TaRuSi (Ima2): calculated and measured properties

Band gap
- measured: 0 eV (oI36, a metal, no gap)
- calculated, r2SCAN meta-GGA: 0.00 eV
- calculated, DFT (PBE): 0.00 eV
- calculated, r2SCAN+rVV10: 0.00 eV
- calculated, DFT (PBEsol): 0.00 eV
- calculated, LAK: 0.00 eV
- calculated, rev-vdW-DF2: 0.00 eV